DFT results

| formula | space group | case | theory | remark | result |
|---|---|---|---|---|---|
| TaMoAu2 | Cmmm, orthorhombic | in the unit cell of TaMoIr2 | MS-B86bl | - | calculated band gap 0.0 eV |
| PbHgSe2 | R3m | - | r2SCAN+rVV10 | - | lowest optical phonon at the zone centre (negative if imaginary) 15.60 cm⁻¹ |
| TiTa2 | I4/mmm, tetragonal | - | HSE06 | doubtful: it relaxed to a cell whose proportions differ from the given one's by over 8% | calculated band gap 0.0 eV |
| BCl3 | P63/m, hexagonal | 4 GPa | PET-OMat-S+D3(BJ) (machine-learned potential) | - | lowest optical phonon at the zone centre (negative if imaginary) 62.28 cm⁻¹ |
| Sr2CuAuO4 | P4/mmm, tetragonal | - | r2SCAN | - | density 6.879 g/cm³; mean distance to the nearest neighbour 2.095 Å; lattice constant a 3.693 Å; lattice constant c 8.845 Å; mean distance from the Sr site to its 8 nearest neighbours 2.652 Å |
| ordered Cd0.25Zn0.5Hg0.25Se0.25Te0.75 | Cm, monoclinic | - | r2SCAN | - | mean electron effective mass 0.07 m_e |
| Ta2Ru | I4/mmm | - | PBEsol | - | phonon-limited resistivity at 300 K 52 μΩ cm |
| Ba2SeH2 | I4/mmm | - | HSE06 | - | lattice constant a 4.186 Å; lattice constant c 13.84 Å; density 4.871 g/cm³; mean distance to the nearest neighbour 2.807 Å; shortest distance from Ba to its first shell of neighbours 2.634 Å; longest distance from Ba to its first shell of neighbours 2.634 Å |
| ordered Ta0.5Nb0.5Ru2Rh | P4/mmm, tetragonal | - | BEEF-vdW | - | density of states within about 0.2 eV of the Fermi level 1.023 states/eV per atom |
| LaAuSb2 | P4/nmm | - | HSE06 | - | lowest optical phonon at the zone centre (negative if imaginary) 24.54 cm⁻¹ |
| Zn6SSe4Te | P3m1, trigonal | - | Stillinger-Weber (force field) | without LO-TO splitting | highest zone-center phonon frequency 426 cm-1 |
| ordered Ba2NBr0.5I0.5 | R-3m, rhombohedral | - | SCAN | - | mean electron effective mass 0.56 m_e |
| AuGeAs2 | C2/m, monoclinic | 20 GPa | r2SCAN | - | lowest optical phonon at the zone centre (negative if imaginary) 65.80 cm⁻¹ |
| InGa5NPBi4 | Pmm2, orthorhombic | - | HSE06 | - | calculated band gap 0.0 eV |
| RhPdZnGe | P4mm, tetragonal | - | r2SCAN | - | density 10.19 g/cm³; mean distance to the nearest neighbour 2.600 Å; lattice constant a 3.113 Å; lattice constant c 5.838 Å; mean distance from the Ge site to its 14 nearest neighbours 2.810 Å |
| YScCu2O2S2 | P4mm | - | r2SCAN | - | lowest optical phonon at the zone centre (negative if imaginary) 35.54 cm⁻¹; mean electronic relative permittivity 7.067; long-wavelength refractive index (mean over directions) 2.658 |